DFT results

We ran revTPSS on ZrWN2 (zirconium tungsten nitride) (space group P-6m2, #187) (+3% strain applied along the [0001] axis) and found that its density of states within about 0.2 eV of the Fermi level is 0.142 states/eV per atom, its energy relative to the unstrained cell is 12.28 meV/atom and its uniaxial stress, positive in tension is 12.15 GPa.
When CuAlCr4S8 (copper aluminum chromium sulfide) (space group F-43m, #216) (biaxial ε∥ = -1.5%, (001) plane) is calculated with PBEsol, the net moment is 0.9 μB/atom.
We ran rSCAN on ordered W0.5Mo0.5N (space group P3m1, #156) (P3m1 ordered phase, 12% dissimilar pairs) (remark: doubtful: it includes the strain energy of another functional's geometry) and found that its energy relative to the P3m1 order with 6% unlike pairs is 21.05 meV/atom.
We ran PET-OMat-S (machine-learned potential) on ordered Cd0.75Zn0.25S (space group P-43m, #215) (biaxial ε∥ = +0.5%, (001) plane) (remark: without LO-TO splitting) and found that its top optical phonon is 280 cm-1.
We ran PBE on MgZn5O6 (magnesium zinc oxide) (space group Cm, #8) and found that its theoretical band gap is 1.1 eV.
We ran PBE+D3(BJ) on In4Te2SeS (space group P3m1, #156) and found that its energy of formation is -0.4 eV/atom.
When HfZr2Ni3 (space group Amm2) is calculated with PBE, the density of states within about 0.4 eV of the Fermi level is 0.788 states/eV per atom.
When CdHg2Se2Te (space group Imm2, #44) is calculated with rSCAN, the theoretical band gap is 0.0 eV.